DFT results

Within DFT-PBEsol, a neutral O vacancy in Ba6Bi3O2 (space group I4/mmm) (33-atom cell, from the pure elements) is found to have a formation enthalpy of 3.9 eV.
Within DFT-PBEsol, a neutral Si vacancy (next to 1 Mo, 2 Nb, 5 Si and 2 W) in NbWMo2Si8 (space group I4/mmm) (24-atom cell, from the pure elements) is found to have a formation enthalpy of 3.3 eV.